PBEsol at r²SCAN's lattice predicts that a vacancy of Zn next to interstitial H in wurtzite ZnO in P63mc (charge -1, Cs symmetry, local vibrational mode: the 3rd highest of 5 found about its light atoms, a bend or wag of H across its bond to O) (remark: further local modes may be missing) has a harmonic frequency of 858 1/cm.